DFT results

Formula & Case & Method & Remark & Result \\
\hline
amorphous InGaZnO$_4$ surface with an OH density of 6.9 nm⁻² & reaction MoO2Cl2 → MoO2Cl* + Cl* at a full inhibitor layer of butanethiol (bound by BuSH + OH* → C4H9S* + H2O; 5.2 per nm²), 1.16 nm² cell & optB88-vdW//r2SCAN+rVV10 & not checked against measurements; one patch of a glass that a learned potential made; the slab has a lower form & reaction energy from the separated reactants to the adsorbed products 0.03 eV \\
reaction Ru(Me-amd)* → Ru* + Me-amd* on Ru(10-15) & Me-amd: N,N'-dimethylacetamidinate & optB88-vdW//rev-vdW-DF2 & this method puts whole depositions too far uphill & reaction energy E$_{rxn}$, non-interacting separate adsorbates -0.17 eV \\